First-principles data

Li2PbIn (Cmcm) was studied in PET-MAD-S 1.6 (machine-learned potential), where its energy measured from that of the P4/mmm ordering with an unlike-pair fraction of 67% equals -7.908 meV per atom.